First-principles data

formula	case	theory	remark	result
α-cristobalite SiO2(101) with 4.9 single silanols per nm²	band of the Si-O stretch of OH bonded to Si (mixed with the motion of the slab's own bonds; one mode per cell) at the reacting site after the step O-H* + Ru(EtCp)(dmpd) → O-Ru(EtCp)* + Hdmpd (dmpd = 2,4-dimethylpentadienyl), 1.6 nm² cell	PBEsol	such values missed their lab check in r2SCAN+rVV10; the product may have lower forms	harmonic wavenumber 903 cm-1
otherwise H-passivated Si(001)-(2×1) surface	band of the antisymmetric deformation of GeH3 bonded to Si (4 modes per cell) at the reacting site after the step Ge2H6(g) → GeH3* + GeH3* (at the two atoms of one dimer (bare Si and bare Si)), slab model with a cell area of 2.4 nm²	PBEsol	the product may have lower forms	intensity-weighted mean harmonic frequency 842 cm-1